DFT results

Within r2SCAN on HSE06 geometries, Si on the Al site adjacent to C on the O site (Si_{Al}–C_{O}) in sapphire (aluminum(III) oxide) (charge +1, spin 1, about C1 symmetry, nucleus: Al with 5 O at 1.81 to 1.99 Å and 1 C at 2.18 Å, 2.18 Å from the atom with the most spin) (remark: the isotropic part lacks core polarization) is found to have an isotropic ²⁷Al HFCC of 26.7 MHz and a ²⁷Al anisotropic hyperfine constant b (A∥ = a + 2b) of 6.07 MHz. Fe on the Al site (Fe_{Al}) in aluminium nitride (charge -1, spin 2, about Cs symmetry, nucleus: Al with 4 N at 1.86 to 1.90 Å, 3.05 Å from the atom with the most spin) was studied in PBEsol on HSE06 geometries (remark: not a gapped ground state in this method; the isotropic part lacks core polarization), where its isotropic ²⁷Al HFCC equals 3.63 MHz and its ²⁷Al anisotropic hyperfine constant b (A∥ = a + 2b) equals 0.71 MHz.